First-principles data

r²SCAN predicts that C_B in h-boron nitride [No. 194] (at the measured lattice, charge +1, D3h symmetry) has an average C–N bond length over 3 bonds to the defect C of 1.371 angstrom and a total spin magnetic moment of 0 μB.
RPBE at r2SCAN's lattice gives the C_Si–Ge_Si pair in beta-silicon nitride (q = +1, point group C1) an average C–N bond length over 3 bonds to the defect C of 1.395 angstrom.
RPBE at r2SCAN's lattice predicts that C_Al in w-aluminum nitride (q = -1, point group Cs) has an average C–N bond length over 3 bonds to the defect C of 1.580 angstrom.